{"formula": "ilmenite-type ZnSnO3", "case": "+1% (0001) biaxial strain", "xc": "DFT (PBEsol)", "remark": "without LO-TO splitting", "highest-frequency Γ mode without LO–TO splitting [cm⁻¹]": 594}
{"formula": "TiZn2", "sg": "Fd-3m", "case": "initial space group Fd-3m", "xc": "DFT (PBE)", "magnetic moment per atom [μ_B/atom]": 0.37}